First-principles data

CrMoN2 (P-3m1), P-3m1 configuration, 62% heteroatomic pairs / LDA (remark: doubtful: the cells may differ in a second way, such as a distortion that only some of them made, so their differences needn't come from the stated change) / ΔEf: -0.89 eV/atom